First-principles data

Compound  Space group  Theory  Result
Pd₅V₂  C2/c, no. 15  PET-OMat-S (machine-learned potential)  lowest zone-center optical phonon frequency (negative if imaginary) 82.87 cm⁻¹
Ag₂GeMnS₄  I4̄, no. 82  DD-RSH-CAM  calculated largest E_g near the Fermi energy 2.566 eV; calculated gap between the highest occupied and lowest unoccupied levels 2.566 eV; max. atomic spin moment m_s 4.547 μ_B